Calculated properties

compound & space group & case & functional & remark & result \\
\hline
AgOsO3 & Fd-3m & - & r²SCAN & - & magnetic moment 0.00 Bohr magnetons per atom \\
monoclinic Zn2S2O4 & No. 4 & - & HSE & - & calculated energy gap 4.91 eV \\
rhombohedral TaNaO3 & No. 161 & - & GGA-PBEsol & without LO-TO splitting & highest optical phonon frequency at Γ 938 cm⁻¹ \\
LuGaF6 & R-3 & gap: HSE06, wavelength: 589, thickness: 500 & r2SCAN with independent particles and HSE06's gap, at long wavelengths & - & zero-frequency IPA refractive index n(0) 1.42; Δn(ω→0) in the IPA 0.001 \\
MoSeS & Pm & - & r²SCAN & - & crystal density 5.61 g/cm^3; energy above the convex hull of competing phases 2 meV per atom; atomisation energy per atom 4.57 eV/atom \\
orthorhombic CoYSi2 & No. 63 & - & r²SCAN & - & magnetic moment 0.00 Bohr magnetons per atom \\
orthorhombic W4Rb2O13 & No. 35 & - & r²SCAN & - & calculated energy gap 2.62 eV \\
orthorhombic PdZr & No. 63 & - & GGA-PBEsol & - & calculated energy gap 0.00 eV \\
orthorhombic SrRbCl3 & No. 62 & - & r2SCAN+rVV10 & - & mean atomic volume 32.6 Å³ per atom \\
tetragonal Al2Zn2Ba & No. 139 & - & r2SCAN, for the best-conducting or the mean polarisation & - & lowest plasmon energy for the electric field along the most conductive direction or averaged over directions 11.24 eV \\
cubic Na3PS4 & - & - & optB86b-vdW & - & magnetic moment 0.00 Bohr magnetons per atom \\
CsGaSe2-mC16 & C2/c & - & HSE & - & calculated minimum direct energy gap 3.63 eV \\
orthorhombic SnLuGe & No. 63 & - & r²SCAN & - & ΔEf -0.56 eV/atom \\
tetragonal Ti2CsOTe2 & No. 123 & - & r2SCAN+rVV10 & - & crystal density 5.50 g/cm^3; energy above the convex hull of competing phases -43 meV per atom; atomisation energy per atom 4.80 eV/atom; density of states at the Fermi level 0.32 per eV per atom \\
orthorhombic WScO4 & No. 65 & - & derived from harmonic phonons (r2SCAN+U, with PBEsol+U's Born charges) & - & volumetric specific heat at 298 K from r2SCAN+U harmonic phonons 2.65 MJ/(m³·K) \\
rhombohedral Hf2NCl2 & No. 166 & - & rev-vdW-DF2 & - & mean atomic volume 17.4 Å³ per atom \\
NaNi2As2 & R-3 & - & r2SCAN+rVV10 & - & majority-minus-minority spin polarisation of the current 0.0 %; root-mean-square Fermi speed ⟨v_F²⟩^(1/2) 3.79 10⁵ m/s; smallest principal plasma frequency 0.83 eV; electron mean free path–resistivity product λρ_0 19.7 10⁻¹⁶ Ω m²; minimum ρλ over the transport axes 7.0 10⁻¹⁶ Ω m²; ρ0λ along the worst transport axis 231.1 10⁻¹⁶ Ω m² \\
rhombohedral Bi2TeS2 & No. 160 & - & r²SCAN & - & mean atomic volume 29.9 Å³ per atom \\
α-GeTe & R3m & - & r2SCAN+rVV10 with independent particles and r2SCAN+rVV10's gap, where absorption reaches 1 per μm & by direct transitions alone, 0.24 eV above the indirect gap & absorption onset (α = 1 μm⁻¹) 0.75 eV \\
NbReO6 & I4mm & - & vdW-DF-cx & - & magnetic moment 0.00 Bohr magnetons per atom \\
orthorhombic Nb5S & No. 38 & - & PBE, from the Fermi surface & - & mean plasma frequency 4.08 eV \\
orthorhombic FeNi5Li2O8 & No. 65 & - & r2SCAN+U & - & crystal density 5.75 g/cm^3; energy above the convex hull of competing phases 25 meV per atom; density of states at the Fermi level 0.13 per eV per atom \\
orthorhombic ZrHf2N & No. 65 & - & r2SCAN, for the best-conducting or the mean polarisation & - & lowest plasmon energy for the electric field along the most conductive direction or averaged over directions 17.82 eV \\
monoclinic Na3ScB2O6 & No. 14 & - & GW (G₀W₀@r2SCAN) & - & calculated energy gap 6.88 eV \\